Simulation summary

BaY$_2$Se$_4$ [C2/m] by HSEsol -> net magnetic moment 0.00 μB per atom
KB$_2$PO$_6$ [Cc] by r2SCAN meta-GGA -> formation energy -2.49 eV per atom